Computed values

- a free-standing (011) film of 8 cation layers cut from polar orthorhombic (Pca21) Hf0.5Zr0.5O2, polar axis c, Hf and Zr in alternate planes, with 1 HCl taken up on each face per 37 Å² cell: PBEsol on r²SCAN+rVV10 geometries (remark: not checked against measurements) parent-crystal ΔE vs. bulk monoclinic (P21/c) 55.2 meV per cation